compound	symmetry	method	refractive index	birefringence	experiment
Ca3 Mg1 O8 Si2	P2_1/c	r2SCAN, of the electrons alone, at long wavelengths	1.743	0.024	refractive index 1.711 (merwinite, at 589 nm), size of the birefringence 0.016 (merwinite)
barium magnesium fluoride BaMgF4	Cmc2_1	r2SCAN, of the electrons alone	1.492	0.028	refractive index 1.4604 (at 1064 nm, along c)
B1 Li3 N2	C2/m	r2SCAN, of the electrons alone	1.906	0.304	-
tin chloride SnCl2	P2_1/c	r2SCAN, of the electrons alone	2.062	0.068	-
HfSiO4	I41/amd	r2SCAN, of the electrons alone	1.924	0.054	-
B1 F10 Nb1 Pb1	P1	r2SCAN, of the electrons alone, at long wavelengths	1.546	0.034	-
F2 P4 Sn1	Pm	r2SCAN, of the electrons alone, at long wavelengths	2.929	1.213	-
CaLu2O4	Cmcm	PBEsol, of the electrons alone, at long wavelengths	2.087	0.120	-
K4 S2 Se1	R-3m	r2SCAN, of the electrons alone, at long wavelengths	1.910	0.543	-
LiGaSi2O6	Cc	r2SCAN, of the electrons alone	1.406	0.027	-
ZrVF6	Fm-3m	PBE+U, of the electrons alone	1.553	0.000	-
beryllium iron fluoride BeFeF4	I-4	PBE+U, of the electrons alone, at long wavelengths	1.314	0.005	-
Be3 O13 P4	P1	r2SCAN, of the electrons alone, at long wavelengths	1.526	0.016	-
RbK3O2	P-4m2	r2SCAN, of the electrons alone, at long wavelengths	1.737	0.001	-
RaMgAcTaO6	P42/mmc	r2SCAN, of the electrons alone	2.065	0.005	-
MnTiO3-II	-	PBE+U, of the electrons alone, at long wavelengths	2.426	0.208	MnTiO3 (pyrophanite): refractive index 2.48 (at 589 nm, single listed index); MnTiO3 (pyrophanite, R-3): size of the birefringence 0.27 (at 589 nm)
lithium strontium vanadium oxide LiSrVO4	Cc	r2SCAN, of the electrons alone, at long wavelengths	1.801	0.054	-
lithium silver cobalt oxide LiAgCo2O4	P6_3/mmc	r2SCAN+U, of the electrons alone, at long wavelengths	2.626	0.467	-
P1 Rh1 Se1	P2_13	r2SCAN, of the electrons alone, at long wavelengths	4.179	0.000	-
Cs3(OH)3·2H2O	Amm2	r2SCAN, of the electrons alone	1.610	0.041	-
K1 O8 S2 Y1	C2	r2SCAN, of the electrons alone, at long wavelengths	1.585	0.049	-